First-principles data

Formula & Space group & Case & Theory & Result \\
\hline
WGeSi & I4mm, tetragonal & (1 0 0) slab, 4.9 Å slab & DFT (PBE) & mean distance to the nearest neighbour 2.524 Å; distance between the film's outermost nuclei 3.634 Å; shortest distance between two atoms 2.417 Å \\
ordered Mg$_{0.2}$Cd$_{0.8}$Se & I$\bar{4}$m2, tetragonal & (1 0 0) slab, 4.3 Å slab & DFT (PBEsol) & mean distance to the nearest neighbour 2.548 Å; distance between the film's outermost nuclei 2.667 Å; shortest distance between two atoms 2.504 Å \\
TiGeSi & P21/c & (010) surface, 7.3 Å film & DFT (PBEsol) & mean distance to the nearest neighbour 2.502 Å; distance between the film's outermost nuclei 6.346 Å; shortest distance between two atoms 2.411 Å \\
epsilon-Cu$_3$Sn & Pmmn, orthorhombic & (1 0 0) slab, 4.3 Å slab & DFT (PBEsol) & mean distance to the nearest neighbour 2.583 Å; distance between the film's outermost nuclei 2.653 Å; shortest distance between two atoms 2.521 Å \\
ordered Sn$_{0.5}$Ge$_{0.25}$Si$_{0.25}$ & Cm, monoclinic & (0 1 0) slab, 8.3 Å slab & DFT (PBEsol) & mean distance to the nearest neighbour 2.610 Å; distance between the film's outermost nuclei 5.663 Å; shortest distance between two atoms 2.455 Å \\
WMoTe$_2$Se$_2$ & - & two-dimensional (2D) nanosheet & DFT (PBEsol) & mean distance to the nearest neighbour 2.582 Å; height between the outermost atoms 3.763 Å; lattice constant a 6.739 Å; lattice constant b 6.739 Å; mean distance from Te to its 3 nearest neighbours 2.708 Å; mean distance from Se to its 3 nearest neighbours 2.524 Å \\
HfMoN2 & Pnnm & (100) surface, 7.5 Å film & DFT (PBEsol) & mean distance to the nearest neighbour 2.147 Å; distance between the film's outermost nuclei 6.193 Å; shortest distance between two atoms 2.085 Å \\
La4N2S3 & Pnnm & (100) surface, 10.2 Å film & DFT (PBE) & mean distance to the nearest neighbour 2.526 Å; distance between the film's outermost nuclei 11.45 Å; shortest distance between two atoms 2.274 Å \\
copper indium aluminum oxide Cu$_2$InAlO$_4$ & C2/m, monoclinic & (0 1 0) slab, 6.1 Å slab & DFT (PBEsol) & mean distance to the nearest neighbour 1.858 Å; distance between the film's outermost nuclei 4.737 Å; shortest distance between two atoms 1.765 Å \\
HgZnSSe & P3m1, trigonal & (11$\bar{2}$0) slab, 10.1 Å slab & DFT (PBEsol) & mean distance to the nearest neighbour 2.400 Å; distance between the film's outermost nuclei 9.046 Å; shortest distance between two atoms 2.247 Å \\
intermetallic LaAu$_2$ & - & slab cut parallel to the (110) plane, ≈8 Å thick, Au → Zn substitution at the outermost Au sites & DFT (PBEsol) & mean distance to the nearest neighbour 2.783 Å; height between the outermost atoms 6.702 Å; distance from a replaced site to the nearest atom of the rest of the film 2.590 Å \\
Ge$_2$Sb$_4$S$_3$Te$_5$ & Pm, monoclinic & two-dimensional (2D) nanosheet, N = 2 layers & rev-vdW-DF2 & mean distance to the nearest neighbour 2.786 Å; height between the outermost atoms 25.24 Å; mean spacing of the layers 13.85 Å \\
intermetallic MoRe & R$\bar{3}$m, rhombohedral & (10$\bar{1}$0) slab, 6.4 Å slab & DFT (PBE) & mean distance to the nearest neighbour 2.607 Å; distance between the film's outermost nuclei 5.327 Å; shortest distance between two atoms 2.571 Å \\
2H-WS$_2$ & P6$_3$/mmc, hexagonal & two-dimensional (2D) nanosheet, N = 3 layers & r²SCAN+D3(BJ) & mean distance to the nearest neighbour 2.406 Å; height between the outermost atoms 15.57 Å; mean spacing of the layers 6.223 Å \\
BaPtSb & P-6m2 & (11-20) surface, 11.3 Å film & DFT (PBEsol) & mean distance to the nearest neighbour 2.860 Å; distance between the film's outermost nuclei 9.551 Å; shortest distance between two atoms 2.558 Å \\
Ga2AlP3 & I-4m2 & (100) surface, 5.8 Å film & DFT (PBEsol) & mean distance to the nearest neighbour 2.338 Å; distance between the film's outermost nuclei 4.281 Å; shortest distance between two atoms 2.320 Å \\
YCI & C2/m, monoclinic & two-dimensional (2D) nanosheet, N = 2 layers & PBE+D3(BJ) & mean distance to the nearest neighbour 2.245 Å; height between the outermost atoms 17.35 Å; mean spacing of the layers 10.39 Å \\
TiSnSSe$_3$ & Pm, monoclinic & two-dimensional (2D) nanosheet, number of layers: 1 & PBE+D3(BJ) & mean distance to the nearest neighbour 2.540 Å; height between the outermost atoms 3.174 Å; lattice constant a 3.571 Å; lattice constant b 6.518 Å \\
rhombohedral BiI$_3$ & R$\bar{3}$, rhombohedral & two-dimensional (2D) nanosheet, N = 3 layers & PBE+D3(BJ) & mean distance to the nearest neighbour 3.092 Å; height between the outermost atoms 17.44 Å; mean spacing of the layers 6.900 Å \\
LaCuOSe & P4/nmm, tetragonal & (1 0 0) slab, 6.0 Å slab & DFT (PBEsol) & mean distance to the nearest neighbour 2.320 Å; distance between the film's outermost nuclei 4.378 Å; shortest distance between two atoms 2.244 Å \\
Ti$_2$Mo$_2$CN & I$\bar{4}$m2, tetragonal & (1 0 0) slab, 6.4 Å slab & DFT (PBE) & mean distance to the nearest neighbour 2.017 Å; distance between the film's outermost nuclei 4.635 Å; shortest distance between two atoms 1.971 Å \\
In$_2$GaAs$_2$Sb & Imm2, orthorhombic & (0 1 0) slab, 6.5 Å slab & DFT (PBE) & mean distance to the nearest neighbour 2.602 Å; distance between the film's outermost nuclei 4.659 Å; shortest distance between two atoms 2.525 Å \\
α-Pt$_2$Si & - & (1 0 0) slab, 3.9 Å slab & DFT (PBEsol) & mean distance to the nearest neighbour 2.410 Å; distance between the film's outermost nuclei 1.948 Å; shortest distance between two atoms 2.410 Å \\
platinum nickel silicide PtNiSi$_2$ & Pmn2$_1$, orthorhombic & (1 0 0) slab, 5.3 Å slab & DFT (PBE) & mean distance to the nearest neighbour 2.306 Å; distance between the film's outermost nuclei 3.363 Å; shortest distance between two atoms 2.248 Å \\
Pb6S3Se2Te & C2/m & (100) surface, 12.8 Å film & DFT (PBEsol) & mean distance to the nearest neighbour 2.821 Å; distance between the film's outermost nuclei 10.80 Å; shortest distance between two atoms 2.725 Å \\
intermetallic AgCo$_3$ & Pm$\bar{3}$m, cubic & (1 1 1) slab, 6.4 Å slab & DFT (PBE) & mean distance to the nearest neighbour 2.469 Å; distance between the film's outermost nuclei 4.678 Å; shortest distance between two atoms 2.392 Å \\
SnPtS$_2$Se$_2$ & C2/m, monoclinic & two-dimensional (2D) nanosheet, N = 2 layers & PBE+D3(BJ) & mean distance to the nearest neighbour 2.481 Å; height between the outermost atoms 8.865 Å; mean spacing of the layers 5.708 Å \\
RuGe & Pm-3m & (110) surface, 6.4 Å film & DFT (PBEsol) & mean distance to the nearest neighbour 2.544 Å; distance between the film's outermost nuclei 4.409 Å; shortest distance between two atoms 2.486 Å \\
B3 ZnO & - & (1 1 0) slab, 4.9 Å slab & DFT (PBE) & mean distance to the nearest neighbour 1.907 Å; distance between the film's outermost nuclei 3.263 Å; shortest distance between two atoms 1.869 Å \\
MnCo2Au & Pmm2 & (110) surface, 8.6 Å film & DFT (PBE) & mean distance to the nearest neighbour 2.460 Å; distance between the film's outermost nuclei 6.687 Å; shortest distance between two atoms 2.319 Å \\
TaNb2N3 & R32 & (10-10) surface, 4.4 Å film & DFT (PBE) & mean distance to the nearest neighbour 2.107 Å; distance between the film's outermost nuclei 2.793 Å; shortest distance between two atoms 2.045 Å \\
tantalum niobium nitride TaNb$_5$N$_6$ & P$\bar{6}$2m, hexagonal & (10$\bar{1}$0) slab, 13.3 Å slab & DFT (PBE) & mean distance to the nearest neighbour 2.184 Å; distance between the film's outermost nuclei 11.67 Å; shortest distance between two atoms 2.063 Å \\